Calculated properties

Ca4SnS5 in I4/mmm was studied in r²SCAN+rVV10, where its volume equals 23.2 Å³ per atom.
TaV15Si8O56 in R3 was studied in r2SCAN, where its net magnetic moment equals 0.00 μB per atom.
When MnSi (P213) is measured, the formation enthalpy is -0.314 eV/atom (298 K). Within r2SCAN, B20 MnSi in P213 is found to have a formation energy of -0.32 eV per atom.
hexagonal yttrium indium oxide in P63cm was studied in a search for surface states (r²SCAN), where its theoretical reach of empty surface states into the gap equals 0.02 eV, its theoretical reach of filled surface states into the gap equals 0.13 eV and its theoretical part of the gap that surface states fill equals 0.15 eV.
Within r2SCAN, the (11-1) facet of Y5Pt2 in C2/c is found to have a work function of 3.02 eV.
ZnAl2GeN4 in Pmn21 was studied in r2SCAN, where its electronic permittivity by r2SCAN equals 4.77.
Within r2SCAN, the (100) surface of Ba8Sr7MgTi16O48 in I4/mmm (remark: perhaps lowered by a distortion) is found to have a surface energy of 1.46 J/m².
The (100) facet of Sr3SnO5 in I4/mcm was studied in r²SCAN+rVV10 (remark: a learned potential puts a cut that couldn't be used 0.15 J/m² lower; the crystal distorts in a learned potential), where its semilocal electron affinity equals 0.22 eV and its semilocal ionisation energy equals 1.89 eV.
NbFeP in Pnma was studied in r2SCAN, where its volume equals 12.6 Å³ per atom.
Within r2SCAN, SiSeS in P21/c is found to have an electronic permittivity by r2SCAN of 4.75.
VTe7S8O32 in P1 was studied in r2SCAN, where its formation energy equals -1.14 eV per atom.
Within HSE06, BaTb2PdO5 in P4/mbm (remark: 4f levels left out) is found to have a theoretical band gap of 3.93 eV.